Simulation summary

compound & space group & system & functional & remark & result & measured \\
\hline
half-Heusler ScAuSn & - & substitutional Y impurity at the Sc site, 6.25% Y & r2SCAN & - & unit-cell parameter a 6.480 Å; average nearest-neighbor distance at the 4-coordinate dopant site 2.879 Å; relative change in mean atomic volume 0.720 % & - \\
PtCoSi4 & R-3m & (11-20) surface, 7.7 Å film & rev-vdW-DF2 & - & work function Φ 5.22 eV & - \\
In₃P₂Sb (11-20) surface & P3m1 & 4.3 Å film & PBEsol & - & theoretical band gap Eg 1.53 eV & - \\
Sn₃PbO₄ & - & neutral Sn monovacancy (site 1 of 2) in a sheet, 32-atom cell & PBEsol & - & thickness d from the bottommost to the topmost atom 2.843 Å; average displacement of first-nearest-neighbor atoms away from the defect site 0.344 Å; maximum host-atom displacement 0.365 Å & - \\
Mg2SSe & R3m & (11-20) surface, 14.2 Å film & HSE06@PBE & - & E_vac − E_CBM 2.93 eV & - \\
NaI & Fm-3m & (110) surface, 9.1 Å film & r2SCAN & - & theoretical direct band gap 3.993 eV & bulk NaI (Fm-3m): band gap 5.9 eV \\
CsGaS₂-mC16 (001) surface & - & 11.0 Å film & PBE & - & ionisation energy 5.24 eV & - \\
MgZnTe₂ (11-20) surface & R3m & 6.6 Å film & PBEsol & - & average nearest-neighbor distance ⟨dNN⟩ 2.631 Å; slab thickness d between the centres of the outermost atoms 4.906 Å; minimum interatomic distance 2.567 Å & - \\
SnGeSi & P3m1 & neutral Ge vacancy (next to 3 Ge and 1 Si), 36-atom cell & r2SCAN & doubtful & total spin moment ms of the cell 0.444 Bohr magnetons; highest spin moment of any atom 0.055 Bohr magnetons & - \\
MoMn₂Si & Fm-3m & neutral Mn antisite on the Si site, 32-atom cell & PBE & - & electronic density of states near the Fermi level (within about 0.4 eV) 0.575 states/eV per atom; spin polarisation in the vicinity of the Fermi level 13.23 %; total spin moment ms of the cell 1.374 Bohr magnetons; highest spin moment of any atom 1.732 Bohr magnetons & - \\
LuTaO₄ (001) surface & P2/c & 5.2 Å film & PBE+rVV10L & doubtful: it includes the strain energy of another functional's geometry & surface energy 1.43 J/m² & - \\
Mo₂Co₂Ni (110) surface & I4/mmm & 7.4 Å film & r2SCAN & - & net magnetization 0.75 μ_B/atom & - \\
MgZn₅O₆ & Cm & - & PBE & - & formation energy per atom -1.62 eV atom⁻¹ & - \\
GaAl₄P₅ (100) surface & I-4 & 4.3 Å film & MS2 & doubtful: it includes the strain energy of another functional's geometry & surface energy 1.36 J/m² & - \\
Zr₂SO₃ & Pmn2₁ & - & PBEsol & - & effective mass of electrons 0.46 m_0 & - \\
CsRbSnBr₂I₄ & Cm & - & PBE & doubtful: the cell and its end members may not have kept one structure & Cs₂SnBr₂I₄–Rb₂SnBr₂I₄ mixing energy (Imm2 endmembers as reference) -2.528 meV/atom & - \\